BEEF-vdW gives a v(N)[0] center in RbVN2 in Fd-3m (cell size N_atoms = 32) (remark: doubtful: the moment doesn't fit the electron count, so bands are partly filled on this k-mesh) a net spin magnetisation per cell of 0.850 μB and a maximum local spin moment of 0.145 μB.